Computed values

compound & symmetry & system & functional & result \\
\hline
Hf2TiCrN4 & P2/m & - & PBE & average DOS within approximately ±0.2 eV of the Fermi level 0.412 states/eV per atom; electron spin polarization in an energy window around EF -14.68 %; maximum local spin moment 1.543 Bohr magnetons \\
V2S2SeTe & - & isolated sheet & LDA & average DOS within approximately ±0.2 eV of the Fermi level 0.693 states/eV per atom; electron spin polarization in an energy window around EF -31.89 %; maximum local spin moment 0.638 Bohr magnetons \\
NiRu & P4/mmm & on the lattice of NiFe & LDA & average DOS within approximately ±0.2 eV of the Fermi level 1.043 states/eV per atom; mean Fermi velocity ⟨vF⟩ 4.644 10⁵ m/s; maximum local spin moment 0.000 Bohr magnetons \\
MoReS2Te2 & - & isolated sheet, -1.2% uniaxial strain along a shortest lattice vector & PBE & average DOS within approximately ±0.2 eV of the Fermi level 0.452 states/eV per atom \\